Simulation summary

transition-state theory on ωB97M-V//r2SCAN+rVV10 run on amorphous HfO2 with 6.7 OH per 100 Å² of surface, reaction [C3H4F3S]* + Hf(NMe2)4 → NMe2* + [C3H4F3S]Hf(NMe2)3 (Hf(NMe2)4 = tetrakis(dimethylamido)hafnium) at a full inhibitor layer of CF3C2H4SH (bound by CF3C2H4SH + OH* → C3H4SF3* + H2O; 3.3 per nm²), 1.19 nm² cell, gas at 10 Pa (remark: not checked against measurements; from a constrained structure, not a true saddle; one patch of a glass that a learned potential made; with estimated vibrations) finished: log10(k/s⁻¹) from the adsorbed state at 250 °C = -7.2
r2SCAN+rVV10 run on amorphous SiO2 with 4.1 OH per 100 Å² of surface, reaction Ru(tmm)(CO)3 → Ru(tmm)(CO)2* + CO (Ru(tmm)(CO)3 = tricarbonyl(trimethylenemethane)ruthenium) at a full inhibitor layer of phenylphosphonic acid (bound by PhPO3H2 + OH* → PC6H6O3* + H2O; 3.4 per nm²), less one molecule per cell,, 1.45 nm² cell (remark: not checked against measurements; a higher saddle may lie on the way; from a constrained structure, not a true saddle; one patch of a glass that a learned potential made; the constraint may raise the top; the slab has a lower form) finished: transition-state energy relative to the separated reactants = 2.43 eV, surface reaction barrier starting from the adsorbed state = 3.24 eV, E_TS(inhibited) − E_TS(uninhibited), each at its best site = 1.40 eV
transition-state theory on r2SCAN+rVV10 run on TiN (100), bare, reaction [C6H6N]* + WCl5 → Cl* + [C6H6N]WCl4 at a full inhibitor layer of aniline (bound by aniline → C6H6N* + ½ H2; 4.5 per nm²), 1.78 nm² cell, gas at 10 Pa (remark: not checked against measurements; from a constrained structure, not a true saddle; in the adsorbed product the ligand only bridges to the surface; the top may be a constrained point on the way into the layer; with estimated vibrations) finished: decadic logarithm of the reverse reaction rate constant, k in s⁻¹, at 400 °C = -7.1
transition-state theory on optB88-vdW//r2SCAN+rVV10 run on Ru(0001), with a quarter layer of O in hcp hollows (2×2), HfCl4 adsorbed on a full inhibitor layer of (dimethylamino)trimethylsilane (bound by SiMe3(NMe2) → SiC3H9* + C2H6N*; 1.1 per nm²), 1.76 nm² cell (remark: not checked against measurements; the inhibitors move aside, over an unknown barrier; with estimated vibrations) finished: Arrhenius E_des for intact molecular desorption at 250 °C = 1.86 eV, log10 of the molecular desorption rate constant in s⁻¹ at 150 °C = -4.9, log10 of the molecular desorption rate constant in s⁻¹ at 250 °C = -0.6, log10 of the molecular desorption rate constant in s⁻¹ at 350 °C = 2.2
transition-state theory on r2SCAN+rVV10 run on bare (110) face of tungsten, reaction HfCpCl3 → C5H4Cl3Hf* + H* (by C-H scission; HfCpCl3 = trichloro(cyclopentadienyl)hafnium) at a full inhibitor layer of butanethiol (bound by BuSH → C4H9S* + ½ H2; 6.1 per nm²), less one molecule per cell,, 1.48 nm² cell, gas at 10 Pa (remark: not checked against measurements; the inhibitors move aside, over an unknown barrier; the reference layer relaxed to a lower form; with estimated vibrations) finished: Arrhenius activation energy referenced to the adsorbed state at 250 °C = 1.18 eV, log10 of the attempt frequency for reaction from the adsorbed state in s⁻¹ at 250 °C = 12.2, log10(k/s⁻¹) from the adsorbed state at 250 °C = 0.8, decadic logarithm of the reverse reaction rate constant, k in s⁻¹, at 250 °C = 0.1, log10 of the reaction probability at 250 °C = -12.8